Calculated properties

At the r2SCAN molecular dynamics level, the recoil ejection of Br from the surface of initially clean Cu(111) with 9.1 Br atoms added per nm² (kick along the outward normal to the Br atom, which has 1 Br-Cu bond to the surface and is outermost, 0.66 nm² cell at 0 K, one trajectory after a recoil of 2.922 eV) shows a peak restoring force on Br of 1.48 eV/Å, a bromine height increase Δh at peak force of 0.57 Å, an ejection angle from the surface normal as the Br clears the surface of 24 degrees, a lateral kinetic energy of the Br atom as it clears the surface of 0.07 eV, a slab kinetic energy as the Br atom clears the surface of 0.30 eV and a greatest atomic displacement in the substrate at the instant the recoiling Br escapes of 0.60 Å.

At the r2SCAN molecular dynamics level, the recoil ejection of Br from the surface of Si(100)-(2×1), with one H on each dimer atom, then modified (H replaced by Br: 3.4 per nm²) (kick along the outward normal to the Br atom, which has 1 Br-Si bond to the surface and is outermost, 1.18 nm² cell at 0 K, one trajectory after a recoil of 5.018 eV) shows a peak restoring force on Br of 2.30 eV/Å, a bromine height increase Δh at peak force of 0.75 Å, an ejection angle from the surface normal as the Br clears the surface of 21 degrees, a lateral kinetic energy of the Br atom as it clears the surface of 0.09 eV, a slab kinetic energy as the Br atom clears the surface of 0.42 eV and a greatest atomic displacement in the substrate at the instant the recoiling Br escapes of 0.35 Å.